Calculated properties

triclinic C₄H₁₀N₄O₂ in P1̄, at 4 GPa | HSE06+D3 | average volume per atom 7.1 Å³/atom
BeHg3S4 in P-43m, at 0.5 GPa | DFT-r2SCAN | average volume per atom 22.4 Å³/atom